Compound, Symmetry, Case, experiment, Method, Remark, Result
Ca3Mg2Ag, P4/mmm, "neutral Ca vacancy (13-fold site), 24-atom cell", -, optB88-vdW, -, density of states within about 0.4 eV of the Fermi level 0.763 states/eV per atom
ZnMgS2, P-4m2, "Br substituting for S, biaxial ε_∥ = +1.5% on (001), doping level 1/16", -, SevenNet-l3i5 (machine-learned potential), -, substitution energy 0.51 eV
ZnCd4S4Te, I-4m2, "(100) surface, 4.1-Å-thick slab", -, r2SCAN, -, calculated smallest direct gap 1.760 eV
MgLa2HfO6, R-3, "(11-20) surface, 5.7 Å film", -, BEEF-vdW, -, calculated smallest direct gap 3.392 eV
In6TeS2Se3, Cm, -, -, HISS, -, calculated smallest direct gap 1.590 eV; hole mass (harmonic mean over directions) 0.315 m_e
Mo11V, -, "(001)-oriented film, parent-cubic {110} orientation, thickness of about 13 Å, with replacement of the outermost molybdenum by tungsten", -, optB88-vdW, -, calculated band gap 0.00 eV
NbZrGe2Sb2, P4mm, "neutral interstitial C, periodic cell with 24 atoms", -, PBEsol, -, density of states within about 0.4 eV of the Fermi level 0.325 states/eV per atom
Ca3LaTi4O12, Pm, "Sc substituting for Ti (site 2 of 2), 1 in 8", -, HSE06, doubtful: it includes the strain energy of another functional's geometry, substitution energy -1.44 eV
Mg4La2IrRh, Amm2, -, -, r2SCAN, -, density of states within about 0.4 eV of the Fermi level 0.618 states/eV per atom
ZnPdSrGe2, I-4m2, "(100) surface, 8.5-Å-thick slab", -, r2SCAN+SOC, -, surface energy 1.02 J/m²
alpha-AuTi, -, "Y substituting for Ti, substitution level 1/16", -, r2SCAN+rVV10+SOC, doubtful: it includes the strain energy of another functional's geometry, substitution energy 0.67 eV
Ag2Au8Sc, C2/m, "(100) surface, 7.1-Å-thick slab", -, PBEsol, -, surface energy 1.18 J/m²
RhMg4Ca, Pmma, -, -, HSE06, -, density of states within about 0.4 eV of the Fermi level 0.440 states/eV per atom
ScLa2, R32, "(10-10) surface, 5.3-Å-thick slab", -, HSE12s+SOC, -, density of states within about 0.2 eV of the Fermi level 1.123 states/eV per atom
wurtzite GaAs, -, "Te substituting for Ga, substitution level 1/18", -, PBEsol, doubtful, net spin moment of the cell 0.250 μB; largest spin moment on one atom 0.051 μB
CoPd6Zn, P4/mmm, "neutral O interstitial, 32-atom cell", -, r2SCAN, -, density of states within about 0.4 eV of the Fermi level 0.832 states/eV per atom; spin polarisation near the Fermi level -25.76 %; largest spin moment on one atom 2.319 μB
Bi2Y4AsTe, P2/m, -, -, HSE06, -, volume 28.9 Å³ per atom
Al2YbSi2, P-3m1, "(11-20) surface, 8.3-Å-thick slab", -, MS-PBEl, 4f levels left out, calculated band gap 0.40 eV
Co3Ru6Mo, P3m1, -, -, PBEsol, -, density of states within about 0.4 eV of the Fermi level 1.032 states/eV per atom; spin polarisation near the Fermi level -8.21 %; largest spin moment on one atom 1.430 μB
InAgTe2, Pna21, "Pb substituting for In, substitution level 1/8", undoped InAgTe2 (I-42d): band gap = 1.0 eV (approximate), DD-RSH-CAM, doubtful, calculated widest gap near the Fermi level 0.566 eV; calculated gap between filled and empty levels 0.566 eV
ZrCu2S3, C2/m, "(100) surface, 9.1-Å-thick slab", -, HSE06, -, surface energy 0.25 J/m²
MoNb2Ta5C8, C2/m, "W substituting for Nb, substitution level 1/4", -, MACE-MPA-0 (machine-learned potential), -, substitution energy 1.44 eV
Pd5Nb4, I4/mmm, "neutral Pd vacancy (next to 6 Nb and 6 Pd), periodic cell with 27 atoms", -, PBEsol, -, density of states within about 0.4 eV of the Fermi level 0.840 states/eV per atom
Zr3ScN4, Pm-3m, -, -, LAK, -, density of states within about 0.4 eV of the Fermi level 0.299 states/eV per atom
AlRhY4, F-43m, "Ag substituting for Rh, substitution level 1/4", -, PBEsol, -, substitution energy 1.52 eV
ZnLa2Ca, P4/mmm, -, -, r2SCAN+SOC, -, density of states within about 0.4 eV of the Fermi level 1.134 states/eV per atom
Al3Ru6NbTi2, C2/m, "neutral Ru vacancy (next to 4 Al, 1 Nb and 3 Ti), relative to the pure elements, supercell of 24 atoms", -, r2SCAN+D3(BJ)-ATM+SOC, doubtful: it includes the strain energy of another functional's geometry, defect formation energy 2.72 eV
Pt16PdNi15, I4/mmm, -, -, HSE06, "doubtful: the run may have ended in a false, metastable or unconverged electronic or spin state", density of states within about 0.4 eV of the Fermi level 0.353 states/eV per atom; spin polarisation near the Fermi level -33.46 %; largest spin moment on one atom 1.386 μB
IrPdV14, Pm-3m, -, -, PBEsol, -, volume 13.0 Å³ per atom
post-perovskite IrCaO3, -, "(110) surface, 6.0-Å-thick slab", -, GAM, doubtful, net moment 0.07 μB per atom
InTiHf2N, P4/mmm, "neutral interstitial O, periodic cell with 30 atoms", -, r2SCAN, -, calculated gap between filled and empty levels 0.000 eV
CsBH4, F-43m, "(001) surface, 10.8-Å-thick slab", -, LDA, doubtful: it includes the strain energy of another functional's geometry, surface energy 0.13 J/m²